HfO2 (Pca21), C on O's site, in its lowest form at each charge by DD-r²SCAN (remark: the supercell may bias an open shell's anisotropy; not checked against measurements) => formation energy shift per percent of tensile biaxial (001) strain, q = +1, at EF = EV -304 meV/%, strain derivative of the defect formation energy under uniaxial tension along [100], charge state +1, Fermi level at the VBM -144 meV/%
InGaZnO4 (P2/m), vacancy of Zn next to a vacancy of Zn, with its cations ordered, in its lowest form at each charge by DD-r²SCAN (remark: the supercell may bias an open shell's anisotropy; not checked against measurements) => formation energy shift per percent of tensile biaxial (001) strain, q = -1, at EF = EV -198 meV/%, strain derivative of the defect formation energy under uniaxial tension along [100], charge state -1, Fermi level at the VBM -57 meV/%
rock-salt magnesium monoxide, Vac_{Mg}-Na_{Mg} pair, in its lowest form at each charge by r2SCAN meta-GGA (remark: the supercell may bias an open shell's anisotropy; not checked against measurements) => biaxial strain coefficient of the defect formation energy ((001) plane, tensile positive), lowest value over all orientations, charge state 0 -83 meV/%, max. slope of formation energy vs. (001) biaxial tensile strain across orientational variants of the defect, charge 0 -81 meV/%, dE_f/dε for uniaxial stress ∥ [110] (ε > 0 in tension, q = 0, min. over orientations) -41 meV/%, rate of change of the formation energy with uniaxial-stress tensile strain along [110], q = 0, highest value over orientations -38 meV/%
α-Al2O3 (R-3c), Be on Al's site, in its lowest form at each charge by r2SCAN meta-GGA (remark: the supercell may bias an open shell's anisotropy; not checked against measurements) => dE_f/dε for biaxial strain in the (001) plane, tension positive, q = 0 67 meV/%, dE_f/dε for uniaxial stress ∥ [100] (ε > 0 in tension, q = 0, min. over orientations) 14 meV/%, rate of change of the formation energy with uniaxial-stress tensile strain along [100], q = 0, highest value over orientations 36 meV/%